Calculated properties

| compound | symmetry | case | functional | remark | orbital contribution to the transverse MR ratio (3-axis avg., B·λ = 100 T·nm) [%] | orbital contribution to the transverse MR ratio (3-axis avg., B·λ = 1000 T·nm) [%] | ordinary (orbital) longitudinal magnetoresistance averaged over three axes at a field–mean-free-path product of 100 T nm [%] | ordinary (orbital) longitudinal magnetoresistance averaged over three axes at a field–mean-free-path product of 1000 T nm [%] |
|---|---|---|---|---|---|---|---|---|
| SrPb | Cmcm | r²SCAN geometry, c < a < b setting | PBEsol + Boltzmann transport with a constant mean free path | not checked against measurements | 1.2 | 35 | 0.64 | 9.7 |
| Sc5Sn3 | P63/mcm | r2SCAN structure | r²SCAN+SOC + Boltzmann transport with a constant mean free path | not checked against measurements | 2.0 | 56 | 0.78 | 18 |
| YRu4Sn6 | I-42m | cell and coordinates from the r²SCAN meta-GGA | PBEsol + Boltzmann transport with a constant mean free path | not checked against measurements | 1.1 | 37 | 0.49 | 20 |
| B2 ScRh | Pm-3m | r2SCAN structure | LAK + Boltzmann transport with a constant mean free path | not checked against measurements | 2.8 | 63 | 0.29 | 2.5 |
| Mo2SbS2 | P21/m | r2SCAN structure, axes b < a < c | HSE06 + Boltzmann transport with a constant mean free path | not checked against measurements | 0.66 | 30 | 0.39 | 14 |
| NaCl-type tin monophosphide | - | cell and coordinates from the r²SCAN meta-GGA | PBEsol + Boltzmann transport with a constant mean free path | not checked against measurements | 0.21 | 8.6 | 0.056 | 3.4 |
| PdIn | Pm-3m | r2SCAN structure | LAK + Boltzmann transport with a constant mean free path | not checked against measurements | 0.51 | 15 | 0.14 | 6.2 |
| YAu | Cmcm | r2SCAN structure, axes a < c < b | r²SCAN + Boltzmann transport with a constant mean free path | not checked against measurements | 1.6 | 43 | 0.84 | 18 |
| YPtAs | P63/mmc | r2SCAN structure | HSE06 + Boltzmann transport with a constant mean free path | not checked against measurements | 0.58 | 23 | 0.20 | 5.5 |
| LiCaPb | P-6m2 | r2SCAN structure | r²SCAN + Boltzmann transport with a constant mean free path | not checked against measurements | 1.3 | 36 | 0.27 | 3.2 |
| Sr2Cu6P5 | I4/mmm | r2SCAN structure | r²SCAN+SOC + Boltzmann transport with a constant mean free path | not checked against measurements | 3.7 | 85 | 0.80 | 14 |
| Ni2Ga3 | P-3m1 | r2SCAN structure | r²SCAN+SOC + Boltzmann transport with a constant mean free path | not checked against measurements | 0.76 | 24 | 0.35 | 7.4 |
| chromium tetraboride | Immm | structure optimized with r2SCAN, axes chosen so that c > b > a | PBEsol + Boltzmann transport with a constant mean free path | not checked against measurements; the lattice has imaginary phonons at 295 K in one or more functionals | 1.9 | 58 | 0.93 | 20 |
| Rh2B | Pnma | r2SCAN-optimized geometry with lattice parameters b < a < c | PBEsol + Boltzmann transport with a constant mean free path | not checked against measurements | 2.7 | 54 | 1.3 | 19 |
| Zr5AlPb3 | P63/mcm | cell and coordinates from the r²SCAN meta-GGA | HSE06 + Boltzmann transport with a constant mean free path | not checked against measurements | 4.0 | 77 | 1.6 | 24 |
| ThCr2Si2-type SrCo2Si2 | I4/mmm | cell and coordinates from the r²SCAN meta-GGA | LAK + Boltzmann transport with a constant mean free path | not checked against measurements | 0.29 | 10 | 0.054 | 1.4 |
| Ti3AlC | Pm-3m | cell and coordinates from the r²SCAN meta-GGA | r²SCAN + Boltzmann transport with a constant mean free path | not checked against measurements; the lattice has imaginary phonons at 295 K in one or more functionals | 0.22 | 15 | 0.026 | 1.0 |
| 1T-NiTe2 | P-3m1 | r2SCAN structure | PBEsol + Boltzmann transport with a constant mean free path | not checked against measurements; without dispersion, so weakly bound layers or chains may lie too far apart | 1.9 | 51 | 1.1 | 28 |
| ScRh3Si7 | R-3c | cell and coordinates from the r²SCAN meta-GGA | PBEsol + Boltzmann transport with a constant mean free path | not checked against measurements | 1.2 | 59 | 0.54 | 17 |
| CaGa4 | I4/mmm | cell and coordinates from the r²SCAN meta-GGA | r²SCAN+SOC + Boltzmann transport with a constant mean free path | not checked against measurements | 4.2 | 72 | 2.4 | 31 |
| La2Ir7 | R-3m | cell and coordinates from the r²SCAN meta-GGA | HSE06 + Boltzmann transport with a constant mean free path | not checked against measurements | 4.1 | 86 | 1.8 | 23 |
| LaNiAsO | P4/nmm | cell and coordinates from the r²SCAN meta-GGA | LAK + Boltzmann transport with a constant mean free path | not checked against measurements | 0.40 | 28 | 0.20 | 11 |
| MgAgSb | F-43m | r2SCAN structure | r²SCAN+SOC + Boltzmann transport with a constant mean free path | not checked against measurements; without dispersion, so weakly bound layers or chains may lie too far apart | 1.7 | 73 | 0.72 | 13 |
| ZrIr | Cmcm | crystal structure from r2SCAN, cell edges a, c, b in order of increasing length | r²SCAN+SOC + Boltzmann transport with a constant mean free path | not checked against measurements | 1.2 | 45 | 0.28 | 5.3 |
| Ca4In2N | I41/amd | cell and coordinates from the r²SCAN meta-GGA | PBEsol + Boltzmann transport with a constant mean free path | not checked against measurements | 2.8 | 60 | 0.40 | 2.8 |
| rammelsbergite (nickel diarsenide) | - | r²SCAN geometry, c < a < b setting | LAK + Boltzmann transport with a constant mean free path | not checked against measurements | 0.91 | 33 | 0.40 | 11 |
| La5Ru3Al2 | I213 | r2SCAN structure | PBEsol + Boltzmann transport with a constant mean free path | not checked against measurements | 2.6 | 76 | 1.2 | 23 |
| YNi2B2 | C2/c | r2SCAN-relaxed structure, b < c < a | HSE06 + Boltzmann transport with a constant mean free path | not checked against measurements | 1.2 | 40 | 0.59 | 16 |
| CaCdPb | P-62m | cell and coordinates from the r²SCAN meta-GGA | HSE06 + Boltzmann transport with a constant mean free path | not checked against measurements | 2.2 | 94 | 0.68 | 14 |
| Ni5Ga3Sn2 | Cmcm | crystal structure from r2SCAN, cell edges a, c, b in order of increasing length | r²SCAN+SOC + Boltzmann transport with a constant mean free path | not checked against measurements | 3.6 | 70 | 1.6 | 21 |
| ZrTi2Ga4 | I4/mmm | cell and coordinates from the r²SCAN meta-GGA | HSE06 + Boltzmann transport with a constant mean free path | not checked against measurements | 0.81 | 29 | 0.25 | 8.2 |
| ScCu4In | F-43m | r2SCAN structure | LAK + Boltzmann transport with a constant mean free path | not checked against measurements | 3.0 | 170 | 0.23 | 3.5 |